Computed values

compound & system & functional & remark & result \\
\hline
NH$_2$/NH-terminated β-Si$_3$N$_4$(0001) (6.0 and 6.0 nm⁻², respectively) & reaction Al-N-H* + SiH2I2 → Al-N-SiH2I* + HI (next cycle's ligand exchange; following N-H* + AlMe3 → N-AlMe2* + CH4 and then N-AlMe2* + NH3 → N-AlMe(NH2)* + CH4 and then N-AlMe(NH2)* + NH3 → N-Al(NH2)2* + CH4; the grafted Al is bonded to one N and two NH2 of the surface), 1.50 nm² cell & r2SCAN+rVV10 & the saddle covers only a later part of the step & out-of-plane dipole moment change per cell from the starting surface to the transition state (outward positive) -1.11 e Å \\
clean GaN(10$\bar{1}$0) surface & etch step (*N)2(*NH)GaBr → the surface without it + GaBr(g) (GaBr leaving; once the site has reacted with 1 HBr), 0.99 nm² cell & r2SCAN+rVV10 & it's only for a move to another site; the saddle covers only part of the step; the saddle may be that of another motion & change in surface-normal dipole per cell at the TS vs. the pre-reaction surface (outward positive) 0.38 e Å \\
H-terminated GaP(001)-(2×2) & reaction Si2H6(g) + H* → SiH3* + SiH4(g) (exchange with a surface group; the molecule's Si atom bonds to the surface group's H atom, and the rest of the molecule stays on the surface) at a surface P atom, one H on each dimer, 1.18 nm² cell & r2SCAN+rVV10 & - & out-of-plane dipole moment change per cell from the starting surface to the transition state (outward positive) -0.03 e Å; transition-state Hirshfeld charge of the reacting phosphorus atom -0.06 e; transition-state Hirshfeld charge of the reacting hydrogen atom -0.04 e; shift in the cell's dipole toward the vacuum after the step and purge of any gaseous product, referenced to the pre-step surface 0.09 e Å \\
α-cristobalite SiO$_2$(101) surface with 4.9 single silanol groups/nm² & reaction O-H* + SiCl4 + NMe3 → O-SiCl3* + NMe3·HCl (first ligand exchange), 1.63 nm² cell & r2SCAN+rVV10 & - & shift in the cell's dipole toward the vacuum after the step and purge of any gaseous product, referenced to the pre-step surface 0.05 e Å \\
hydrogen-terminated silicon (110) with one Si-H bond per top-layer atom & etch step (*Si)Si(OH)3 + H2O(g) + NH3(g) → *SiH + NH3(g) + Si(OH)4(g) (H2O breaking the last Si-Si back bond, with NH3 as the proton's relay; once the site has reacted with 2 H2O), 1.25 nm² cell & r2SCAN+rVV10 & may include the relief of strain in an etched pit & shift in the out-of-plane dipole per cell relative to the pre-step surface (positive toward vacuum, after reaction and loss of any volatile product) -0.08 e Å \\
a-Si$_2$N$_2$O slab carrying 1.7 NH$_2$, 3.4 OH and 3.4 NH per nm² of surface & etch step (*N)(*O)2Si(NH2) + HCl(g) → (*O)2SiCl(NH2) + *NH (HCl breaking the Si-N back bond), at the Si that starts bonded to O at 1.63, O at 1.64, N at 1.71 and N at 1.72 Å, whose 1.72 Å bond breaks, 1.18 nm² cell & r2SCAN+rVV10 & its edge-sharing tetrahedra may be unusually reactive; one patch of a glass that a learned potential made; one site of one small amorphous model; the surface is metastable, as it has a lower form & shift in the cell's outward dipole moment in the adsorbed-product state, referenced to the surface before the step -0.03 e Å \\
Ge(100)(2×1) with two H atoms per dimer (one on each Ge) & etch step (*Ge)2(*GeH)Ge(OH) + H2O(g) + NH3(g) → (*Ge)2Ge(OH)2 + *GeH2 + NH3(g) (H2O breaking the Ge-Ge dimer bond, with NH3 as the proton's relay), 1.28 nm² cell & r2SCAN+rVV10 & other bonds change too & shift in the out-of-plane dipole per cell relative to the pre-step surface (positive toward vacuum, after reaction and loss of any volatile product) 0.09 e Å \\
otherwise H-terminated 4H-SiC(0001) & reaction F* + H* → HF(g) (recombinative desorption) at two neighbouring top atoms (Si-F and Si-H), 0.98 nm² cell & r2SCAN+rVV10 & - & shift in the cell's dipole toward the vacuum after the step and purge of any gaseous product, referenced to the pre-step surface 0.06 e Å \\
bare m-HfO$_2$($\bar{1}$11) & reaction SiMe3(NHSiMe3) → SiMe3* + NHSiMe3* (dissociative adsorption), 1.31 nm² cell & r2SCAN+rVV10 & - & Δμ⊥ of the cell (outward), products adsorbed relative to the surface before the step 0.44 e Å \\
diamond(111) with H covering the rest of the surface & reaction NH2* → NH* + H* (decomposition of an adsorbed fragment; the group's H moves to a surface C atom that is two bonds from its site) at two neighbouring top atoms (C-NH2 and bare C), 0.88 nm² cell & r2SCAN+rVV10 & - & out-of-plane dipole moment change per cell from the starting surface to the transition state (outward positive) -0.10 e Å; Δμ⊥ of the cell (outward), products adsorbed relative to the surface before the step -0.05 e Å \\